DFT results

rev-vdW-DF2 run on adsorbed Ru(CH3C(CH)C(CH2)CH3)(CO)3 on the aluminum/ruthenium-terminated (110) surface of RuAl finished: longest C-C bond length in the adsorbate = 1.52 angstrom, longest intra-adsorbate C-O bond length = 1.25 angstrom